SnNbS$_2$Se$_2$ (P-3m1), +1% (0001) biaxial strain | rev-vdW-DF2 | atomic volume 22.5 Å3/atom